Simulation summary

| Crystal | System | Method | Remark | Result |
|---|---|---|---|---|
| Ti(CH3)* on Al-terminated Al3Ti(110) | - | rev-vdW-DF2 | - | minimum Ti-Ti bond length between adsorbate and surface 2.46 Å; nearest surface Al distance from adsorbate Ti 2.69 Å; nearest surface Al distance from adsorbate C 2.20 Å; adsorbate Ti–C bond length 2.18 Å; d_max(C-H) within the adsorbate 1.12 Å |
| TiF2 adsorbed on the Al-terminated (110) surface of γ-TiAl | - | rev-vdW-DF2 | - | minimum Ti-Ti bond length between adsorbate and surface 2.57 Å; nearest surface Al distance from adsorbate Ti 2.79 Å; nearest surface Al distance from adsorbate F 1.92 Å; adsorbate Ti–F bond length 1.97 Å |
| TiF4 adsorbed on the Ti-precovered Si-terminated C54-TiSi2(111) surface (17.6 Ti/nm²) | surface cell area 1.36 nm² | rev-vdW-DF2 | the program warned about an electronic state | minimum Ti-Ti bond length between adsorbate and surface 2.76 Å; nearest surface Ti distance from adsorbate F 1.96 Å; d_max(Ti-F) within the adsorbate 2.11 Å |